Li5CuO4 (C2/m) | DFT-HSE06 | computed band-gap energy: 2.7 eV